Calculated properties

An O atom (neighbours Zn at 2.07 Å (which has 4 O), In at 2.12 Å (6 O), In at 2.15 Å (6 O), In at 2.17 Å (5 O)) in InGaZnO₄ (amorphous, quench rate = 270 K/ps) (defect-free, quenched sample 5) was studied in r²SCAN (remark: not checked against measurements; a learned potential made the glass), where its initial-state O 1s core-level binding energy shift relative to the O average in the defect-free film equals 0.18 eV.